InGaZnO4 in the amorphous phase, In atom (bonded to 5 O; 2.72 Å from the defect) at interstitial H (charge -1; as H on metal; nearest metals In at 2.1 Å, In at 2.1 Å, Zn at 2.7 Å, Ga at 2.7 Å and In at 2.7 Å) by r2SCAN (remark: not checked against measurements; a learned potential made the glass; usually not the lowest form at this charge; without the cell's charged background, about 0.2 eV higher per unit of positive charge; with the core hole its sign may differ) => initial-state indium 1s core-electron binding energy minus its mean value in the film without defects -0.28 eV, initial-state ΔBE(In 1s) vs. the same atom without the defect -0.15 eV